compound; space group; system; functional; remark; result
HfNi6Sn; P4/mmm; Cd substituting for Sn, 1 in 4; r2SCAN; -; "lattice constant a 3.700 Å; lattice constant c 7.333 Å; mean distance from the doped site to its 12 nearest neighbours 2.618 Å; change in volume per atom -0.066 %"
(11-20) rhombohedral Na₄AgCl₅ surface; R-3m; 5.9 Å film; HSE06; -; electron affinity 2.0 eV
rhombohedral KVS₂O₈; R-3; Oᵢ⁰, 36-atom cell; r2SCAN; -; "net spin moment of the cell 4 μB; largest spin moment on one atom 1.600 μB"
tetragonal FeIr₄Al₃; P4/mmm; Fe_Al⁰ (site 3 of 3), 32-atom cell; PBEsol; -; "density of states within about 0.4 eV of the Fermi level 0.688 states/eV per atom; spin polarisation near the Fermi level -66.55 %; net spin moment of the cell 21.25 μB; largest spin moment on one atom 3.088 μB"
(001) low-cristobalite BeF₂ surface; -; 5.0 Å film; v2-sregTM; -; computed band gap 7.2 eV
(001) monoclinic TaPt₃Ni surface; C2/c; 4.4 Å film; HSE06; doubtful: it includes the strain energy of another functional's geometry; surface energy 2.0 J/m2
Y2FeIrGa4; Amm2; -; PBEsol+DMFT; not the ground state; "largest lasting moment of a d shell in the paramagnet 1.703 μB; largest instantaneous moment of a d shell 2.248 μB; mass enhancement of the quasiparticles 2.491"
orthorhombic SrPd₂Al; Pmmn; -; HSE03; -; density of states within about 0.2 eV of the Fermi level 0.287 states/eV per atom